r²SCAN+rVV10 gives MnCr2O8 (space group No. 12) a calculated density of 3.54 g/cm3, an energy above the convex hull of competing phases of 35 meV per atom and a cohesive energy (E_coh) of 4.84 eV/atom.
LDA against the same mixture relaxed again predicts that CaTaN2 (space group No. 166) (compare: mixture) has a LDA energy relative to the mixture of competing phases of -81 meV per atom.
r²SCAN+rVV10 predicts that Ni2Ir (space group No. 71) has a maximum on-site magnetic moment of 0.85 μ_B, a net magnetization of 0.78 T, a magnitude of the spin polarisation P at the Fermi energy of 20 % and a lowest energy among non-FM spin configurations, referenced to FM of 52 meV per magnetic atom.
RPBE gives Y2Rh12Si7 (space group P-3) an adsorption energy of atomic hydrogen at the GGA-RPBE level of -0.67 eV, a CO adsorption energy using the revised PBE functional of Hammer, Hansen and Nørskov of -1.877 eV and an E_ads(H) − E_ads(CO) (RPBE) of 1.21 eV.
HSE06, as a correction to r²SCAN+rVV10 gives the (221) surface of Cu2ZnSiTeSe3 (space group Cm) (remark: a learned potential puts a cut that couldn't be used 0.08 J/m² lower) an IP (HSE06, most stable facet) of 5.50 eV and an electron affinity χ calculated with HSE06 of 3.97 eV.
HSE06 gives Zn3CoFe8O16 (space group No. 115) a formation enthalpy of -1.7 eV/atom.
r2SCAN gives EuY (space group No. 164) a volume per atom of 37 Å³/atom.
Experiment gives TiB (phase not stated) a Young's modulus of 371 GPa (reinforcing phase in titanium alloy). r2SCAN gives TiB (space group Cmcm) a shear modulus of elasticity of 203 GPa and a tensile modulus of 463 GPa.
r2SCAN gives AuSc7Hf16N16 (space group No. 69) a volume per atom of 14 Å³/atom.
r2SCAN predicts that Sc2In2S (space group No. 166) has a formation enthalpy of -1.0 eV/atom.
r2SCAN predicts that CaCo2Si3 (space group No. 63) has an incompressibility of 144 GPa.
r²SCAN+U gives Ni8Sn7Si(BO3)16 (space group R-3) (remark: the magnetic order is undecided) a magnetic moment of 0.0 Bohr magnetons per atom.